- monoclinic Ba2CoTeO6 (C2/m, No. 12), neutral O vacancy: r2SCAN+U net magnetic moment of the vacancy supercell relative to the pristine supercell 0.00 μ_B
- orthorhombic Ga2AlN3 (Imm2, No. 44): PBEsol magnetic moment 0.00 μ_B/atom
- TiW3 (Fm-3m): r2SCAN particle elongation (Gibbs–Wulff construction) 1, ECS flatness 1, mean surface energy of the equilibrium morphology 3.17 J/m^2, formation energy ΔEf for a 5 nm crystallite 0.345 eV atom⁻¹, sphericity of the equilibrium crystal shape 0.96
- Ti2Rh5Sn (Pbam): r2SCAN+rVV10 mass density 10.36 g cm⁻³, signed distance to the hull of all other phases (positive above) -61 meV/atom, atomization energy per atom 6.10 eV atom⁻¹, DOS at EF 0.37 per eV per atom
- rhombohedral BaHf(BO3)2 (R-3c, No. 167): HSE06 calculated Eg^dir 6.59 eV
- Sr2Ir3O8 (C2/m), (110) surface: r2SCAN specific surface energy 0.98 J/m^2
- Ta4GaSi (P4/mcc): r2SCAN modulus of rigidity (G) 127 GPa, modulus of elasticity 318 GPa
- triclinic C5H7ON3S·3H2O (P-1, No. 2), substitutional Al on the C site: the study of a defect (r2SCAN+rVV10, against HSE06's band edges) formation energy of the defect with the Fermi level at mid-gap, under growth conditions that favour it 4.20 eV